DFT results

Compound, Case, Theory, Remark, Absolute difference in E_vac between the top and bottom surfaces [eV]
freestanding (010)-oriented nonpolar Pbcn ZrO2 thin film with a thickness of 6 cation layers, "indexing cell 5.0 Å × 5.6 Å × 5.2 Å, H2O uptake of 1 per 26 Å² per side", r2SCAN+rVV10, not checked against measurements; the Pbcn crystal isn't quite a minimum; it may have no barrier to the lower form; sensitive to the arrangement of H; only metastable, 0.01
"free-standing Hf0.5Zr0.5O2 slab (parent phase: monoclinic P21/c, orientation: (001), cation layers: 6)", "3 H2O adsorbed on each side of the slab per 27 Å² cell, alternating Hf and Zr cation planes", r2SCAN on r2SCAN+rVV10 geometries, not checked against measurements; some molecules are loosely bound and turn easily; sensitive to the arrangement of H, 1.15
"freestanding HfO2 membrane with (001) faces and 6 cation layers, derived from the tetragonal P42/nmc polymorph", "indexing cell 3.6 Å × 3.6 Å × 5.2 Å, H2O uptake of 4 per 25 Å² per side", PBEsol on r2SCAN+rVV10 geometries, not checked against measurements; it may have no barrier to the lower form; some molecules are loosely bound and turn easily; sensitive to the arrangement of H; only metastable, 0.01